Simulation summary

At the r²SCAN level, MgPt2Al9 [I41/amd] shows a ⟨V_Bader⟩(Mg) of 8.6 Å^3, a ⟨V_Bader⟩(Pt) of 36.7 Å^3 and a ⟨V_Bader⟩(Al) of 13.1 Å^3.
According to r²SCAN+U, SnCrF4 [I41md] has a ⟨V_Bader⟩(Cr) of 11.0 Å^3, a ⟨V_Bader⟩(Sn) of 20.5 Å^3 and a ⟨V_Bader⟩(F) of 15.6 Å^3.